DFT results

DFT (r2SCAN) run on Al₅Ag₅Y₂ (No. 47) finished: ΔE_f = -0.35 eV/atom
r²SCAN+U run on VLi₂F₆ (No. 136) finished: μ_0M_s = 0.13 T